AuKCl4 (001) surface (space group P21/c, monoclinic), t_film = 18.1 Å
functional: HSE03
theoretical E<sub>g</sub>^dir: 2.490 eV

Pb<sub>4</sub>CdTe<sub>5</sub>(100) surface (space group C2/m, No. 12), 15.4 Å film
functional: r2SCAN meta-GGA
theoretical E<sub>g</sub>^dir: 0.918 eV

ZrSeHI (space group R3m, No. 160), freestanding sheet, 1 layer
functional: HLE16
theoretical E<sub>g</sub>^dir: 1.844 eV

BaBiBO4 (space group C2/m)
functional: r²SCAN+D3(BJ)-ATM
theoretical E<sub>g</sub>^dir: 3.790 eV